Computed values

compound, case, functional, remark, "average formation energy per adsorbate at a coverage of 6.5 nm⁻², relative to gas-phase CH4, H2O and H2 [eV]", "average formation energy per adsorbate at a coverage of 7.3 nm⁻², relative to gas-phase CH4, H2O and H2 [eV]", "average formation energy per adsorbate at a coverage of 9.7 nm⁻², relative to gas-phase CH4, H2O and H2 [eV]"
CH3O-covered Si-terminated tetragonal MoSi2(112), 1.24 nm² cell, rev-vdW-DF2, not checked against measurements; the surface itself rearranges, -0.10, -0.03, 0.20